First-principles data

formula, symmetry, system, functional, remark, result
gaseous VS2⁻, -, "triplet, anion of: vanadium disulfide", ωB97X-D3(BJ), -, centre-to-ligand V–S distance 2.099 Å; bond angle ∠(S–V–S) 137 °
tetragonal P4mm KNbO3(001) ferroelectric capacitor with Ir(001) electrodes under short-circuit boundary conditions, -, "17 cation planes thick, ending in NbO2, fcc Ir strained to fit the film, abrupt single-domain model", r²SCAN+rVV10, "not checked against measurements; sensitive to the k-mesh; carriers spilled into the film in r2SCAN+rVV10, so barriers and fields reflect a pinned band edge, not the interface", out-of-plane electric field E_film (negative if opposed to the polarization P) -2.3 MV/cm
O_i in low-density a-InGaZnO4 (ρ = 4.75 g/cm³), -, "charge 0, as a peroxide ion, with O bonded to Ga at 1.91 Å, In at 2.21 Å, and O bonded to Zn at 2.06 Å, In at 2.22 Å", r²SCAN, a learned potential made the glass, "oxygen–oxygen bond length 1.479 Å; highest local vibrational mode frequency of the defect (harmonic, frozen host) 889 cm^-1; average Bader charge of those O atoms -0.71 e"
gaseous CoS2, -, name: cobalt disulfide, ωB97M-V//ωB97X-D3(BJ), a ground state's spin is unsure, S(3p) character of the attached electron's orbital at the anion's equilibrium geometry 95 %; fraction of the relaxed anion's excess-electron orbital outside the occupied free-atom shells 5 %; RMS orbital radius of the additional electron in the relaxed negative ion 2.3 Å
OH-terminated amorphous TiO2 (4.1 OH nm⁻²), -, "reaction O-H* + MoO2(acac)2 → O-MoO(OH)(acac)2* (MoO2(acac)2 = bis(acetylacetonato)dioxomolybdenum), surface cell area 1.46 nm²", ωB97M-V//r²SCAN+rVV10, not checked against measurements; one patch of a glass that a learned potential made, ΔE_rxn (separated reactants → adsorbed products) -1.03 eV
non-crystalline In–Ga–Zn oxide with [In]:[Ga]:[Zn] = 5:1:3, -, "Zn atom (bonded to 4 O; 3.20 Å from the defect) at an O vacancy holding one H (charge +1; as H on metal; the missing O was bonded to 2 In and 1 Zn; nearest metals In at 2.1 Å, In at 2.1 Å, Zn at 2.2 Å, In at 3.2 Å and Zn at 3.2 Å)", r²SCAN, "not checked against measurements; a learned potential made the glass; without the cell's charged background, about 0.2 eV higher per unit of positive charge; with the core hole its sign may differ", initial-state chemical shift of the Zn 1s binding energy from its mean in the defect-free film 0.17 eV; defect-induced initial-state shift in the Zn 1s binding energy of the same atom -0.02 eV
rutile TiO2 with 2 In for Ti and 1 Mo for Ti in 8 formula units, -, "lowest arrangement found, stress-free, space group Imm2", HSE06 on r²SCAN+rVV10 geometries, not checked against measurements, calculated band gap Eg 3.51 eV
amorphous SiO2 with a surface OH density of 4.1 nm⁻², -, "C atom (in C4H12N2Zr; bonded to 3 H and N; one of 4 alike) of the adsorbed product of the step O-H* + O-Zr(NMe2)3* → (O)2Zr(NMe2)2* + HNMe2 (earlier: Zr(NMe2)4 binds at O-H and loses NMe2 as HNMe2), at a coverage of 0.69/nm²", HSE06 ΔSCF on r²SCAN+rVV10 geometries, "its lab check passed, but had no case like this; one small patch, and a learned potential made the glass; the surface is metastable, as it has a lower form; the product may have lower forms", C 1s XPS peak position on a binding-energy scale zeroed at the adsorbate-free surface's vacuum level and calibrated with one measured line 291.19 eV
tantalum heminitride, P-3m1, "randomly located nitrogen vacancy defects (V_N), 36% of N sites, equivalent to 12.1 per 100 total lattice sites", LDA on PBEsol geometries, "a cell changed shape, which a film might not allow", "electronic density of states at the Fermi energy, N(EF) 0.43 states/(eV atom)"
Sn-doped monoclinic ZrO2 (P21/c) with 12.5% of cation sites substituted, -, "no applied stress, one SQS realization with cell contents Zr28Sn4O64", GGA-PBEsol, not checked against measurements, ΔE relative to the polar Pca2_1 phase -41.2 meV per formula unit
non-crystalline In–Ga–Zn oxide with [In]:[Ga]:[Zn] = 3:2:1, -, "O atom (bonded to 1 In and 2 Ga; 3.72 Å from the defect) at interstitial H (charge +1; as a hydroxyl; nearest metals Ga at 2.4 Å, Ga at 2.7 Å, In at 2.8 Å, Ga at 3.1 Å and Ga at 3.4 Å)", r²SCAN, "not checked against measurements; a learned potential made the glass; without the cell's charged background, about 0.2 eV higher per unit of positive charge; with the core hole its sign may differ", initial-state chemical shift of the O 1s binding energy from its mean in the defect-free film 0.41 eV; defect-induced initial-state shift in the O 1s binding energy of the same atom 0.42 eV
bare TiN(100), -, "reaction [C2H5O]* + Ru(tmm)(CO)3 → [C2H5O]Ru(tmm)(CO)2* + CO (Ru(tmm)(CO)3 = tricarbonyl(trimethylenemethane)ruthenium) at a full inhibitor layer of ethanol (bound by EtOH → C2H5O* + ½ H2; 6.7 per nm²), less one molecule per cell,, 1.78 nm² cell, gas at 10 Pa", transition-state theory on rev-vdW-DF2//r²SCAN+rVV10, "not checked against measurements; from a constrained structure, not a true saddle; the final products' energy is unknown; with estimated vibrations", "base-10 logarithm of the per-site net rate in s⁻¹ at 150 °C, assuming no competing reactions -44.3; base-10 logarithm of the per-site net rate in s⁻¹ at 250 °C, assuming no competing reactions -36.3; base-10 logarithm of the per-site net rate in s⁻¹ at 350 °C, assuming no competing reactions -30.8"